Simulation summary

RhPdO2 delafossite, -2.4% uniaxial strain along [0001], other dimensions held by MACE-MPA-0 (machine-learned potential) -> energy relative to the unstrained structure 6.984 meV/atom, applied uniaxial stress (σ > 0 for tension) -7.670 GPa
V3S2Te4 [P3m1], spins ferromagnetic by rev-vdW-DF2 -> volume 22.5 A^3/atom
lead tetrafluoride [C2/c] by r2SCAN+D3(BJ) -> theoretical Eg (direct) 1.541 eV
ScCdGa [P-6m2] by DFT-r2SCAN -> volume 19.6 A^3/atom
C7H5NS5 [P-1] by HSE06+D3(BJ) (remark: doubtful: the cells may differ in a second way, such as a distortion that only some of them made, so their differences needn't come from the stated change) -> theoretical VBM–CBM gap 1.73 eV
Cu7Ag2 [P-31m], +1.5% shear strain between [0001] and [1-100] by DFT-PBEsol -> energy relative to the unstrained structure 0.468 meV/atom, τ 0.778 GPa
ScPt6Cd [P4/mmm], on the lattice of ScPt6Zn by r2SCAN+SOC -> density of states within about 0.2 eV of the Fermi energy 0.757 states/eV per atom
YTi2Ir2 [I4/mmm] by WC -> density of states within about 0.2 eV of the Fermi energy 0.964 states/eV per atom
CaTiN2 [I-42d] by MS1 -> harmonic average of the effective mass of holes over crystal directions 1.245 m_0
Cs2CaMn2Te4 [C2/m] by DFT-HSE06 (remark: not the ground state) -> maximum local spin moment 4.488 μB
Ag9Au [Pmmm] by PET-MAD-S 1.6 (machine-learned potential) -> E_f -0.02 eV atom⁻¹
chromium monosilicide [Pm-3m] by PET-OMat-S (machine-learned potential) -> E_f -0.06 eV atom⁻¹ [measured: CrSi (P213): formation enthalpy -15 kcal/mol (298 K)]
BaAu2HfS4 [I222] by DFT-PBEsol -> harmonic average of the effective mass of holes over crystal directions 0.462 m_0
L12 Fe3Pt [Pm-3m] by DFT (LDA) -> net magnetization 1.96 μB per atom [measured: saturation moment per atom 2.24 μB (Cu3Au type, 0 K, ordered state)]
Pb2CaNBi [P4/mmm] by BEEF-vdW -> E_f -0.10 eV atom⁻¹
I2Br [C2], +1% uniaxial strain along [100] by r2SCAN+D3(BJ) -> volume 40.7 A^3/atom
C4Se6 [P21/c] by HSE06+D3(BJ) -> theoretical Eg (direct) 1.831 eV
Na2MgH4 [I4/mmm] by DFT (LDA) (remark: doubtful) -> harmonic average of the effective mass of holes over crystal directions 0.933 m_0
La2AsBi [P4/mmm] by DFT-r2SCAN -> mass per unit volume 6.984 g/cm3, mean nearest-neighbour distance 3.219 Å, unit cell dimension a 4.553 Å, c-axis length 6.443 Å, mean bond length between the La site and its 6 nearest neighbours 3.220 Å
Mg2AlSi2 [Immm] by DFT-r2SCAN -> density of states within about 0.2 eV of the Fermi energy 0.311 states/eV per atom, GH 30.79 GPa, Hill Young's modulus EH 81.01 GPa, Hill-averaged Poisson ratio 0.315, longitudinal wave velocity of the polycrystalline aggregate 6.845 km s⁻¹, isotropic aggregate VS 3.554 km s⁻¹
RhCo3P [Pm-3m] by PET-OMat-S (machine-learned potential) (remark: without LO-TO splitting) -> ω_max(Γ) 562 cm^-1
rock-salt indium(III) nitride [Fm-3m] by BEEF-vdW -> K0 150 GPa [measured: bulk modulus 163 GPa (rock-salt, high-pressure phase, zero-pressure value, energy-dispersive XRD)]
MgInAsSe [R3m] by LAK (remark: doubtful: it includes the strain energy of another functional's geometry) -> E_f -0.87 eV atom⁻¹
hexagonal lanthana, +4.5% shear strain between [1-100] and [0001] by DFT-HSE06 (remark: doubtful) -> harmonic average of the effective mass of holes over crystal directions 1.523 m_0